## a-InGaZnO4 at a low density of 5.53 g/cm³, O atom (neighbours Ga at 1.82 Å (which has 4 O), Zn at 1.99 Å (4 O), In at 2.10 Å (5 O)), pristine, quenched model 2
r2SCAN results
remark: not checked against measurements; a learned potential made the glass
initial-state O 1s core-level binding energy shift relative to the O average in the defect-free film: -0.54 eV

## amorphous In-Ga-Zn oxide (In:Ga:Zn = 10:1:1), O atom (bonded to 3 In and 1 Zn; 2.55 Å from the defect) at interstitial H (charge -1; as H on metal; nearest metals In at 1.9 Å, In at 1.9 Å, In at 2.4 Å, Zn at 2.7 Å and In at 3.0 Å)
r2SCAN results
remark: not checked against measurements; a learned potential made the glass; usually not the lowest form at this charge; without the cell's charged background, about 0.2 eV higher per unit of positive charge; with the core hole its sign may differ
initial-state O 1s core-level binding energy shift relative to the O average in the defect-free film: 0.39 eV
defect-induced initial-state shift in the O 1s binding energy of the same atom: 0.08 eV